{"compound": "InP:Zr (F-43m, N_Zr = 6.1×10²⁰ cm⁻³, 3.12% of In sites)", "system": "neutral dopant array, unrelaxed cell (undoped r2SCAN+rVV10 lattice), site symmetry -42m, SOC off", "method": "LAK on r2SCAN geometries", "remark": "not checked against measurements; another form is close in energy, and other methods may prefer it", "centroid of the minority-spin Zr d resonance in the conduction band, measured from the valence band maximum [eV]": 2.49, "bottom of the Zr d level in the conduction band in the minority-spin channel, referenced to the valence band maximum [eV]": 2.16, "upper band edge of the Zr d level (minority spin) in the CB above the VB edge [eV]": 2.91, "occupancy of the minority-spin Zr d level in the conduction band [%]": 0.0, "Zr projection of the minority-spin Zr d-like band in the CB [%]": 44}